Formula, Functional, Remark, Formation energy per atom [eV atom⁻¹]
"a-SiScAlON (21.8 at.% Si, 11.1 at.% Sc, 5.4 at.% Al, 48.8 at.% O and 13 at.% N)", r²SCAN, a learned potential made the glass, -2.724